Within r²SCAN, CaCu4Au (P-6m2) is found to have an atomic volume of 16 Å3/atom.